Calculated properties

r2SCAN run on Ca4IrO6 (R-3c), Sb substituting for Ir, 1 in 4 finished: cell length a = 9.352 Å, cell length c = 11.20 Å, mean distance between the dopant and its 6 nearest neighbours = 1.991 Å, relative change in volume per atom = 1.200 %
r2SCAN run on Nb6C5N(10-10) surface (P-31m, trigonal), film thickness 9.2 Å finished: surface energy = 3.44 J/m2
r2SCAN run on LiPdH(110) surface (P4/mmm, tetragonal), film thickness 9.7 Å finished: surface energy = 0.95 J/m2
r²SCAN+SOC run on Pt2Ni12Ge7 (P-6, hexagonal), point defect In_Ge (site 1 of 3), substitution level 1/14 finished: DOS within ~0.4 eV of E_F = 0.490 states/eV per atom